Simulation summary

MgGa2As2 (Cmmm) | DFT (LDA) | ΔHf: 0.10 eV per atom
Co2 Mn1 Ni1 (P4mm, tetragonal) | DFT-PBE | ΔHf: 0.05 eV per atom
Ti2Si (R-3m) | DFT-PBE | ΔHf: -0.18 eV per atom
ordered Mg0.5Cd0.5SnO3 (R3, rhombohedral) | DFT (LDA) (remark: doubtful: it includes the strain energy of another functional's geometry) | ΔHf: -2.08 eV per atom
Cl1 Hg2 P1 (P3m1, trigonal) | PET-MAD-S 1.6 (machine-learned potential) | ΔHf: -0.20 eV per atom
Hf2ZrSiO8 (I-42m) | MACE-MPA-0 (machine-learned potential) | ΔHf: -3.44 eV per atom
TiInO3 (R3c) | DFT (LDA) | ΔHf: -2.54 eV per atom
O13 Zr8 (R-3, rhombohedral) | DFT-PBE | ΔHf: -3.11 eV per atom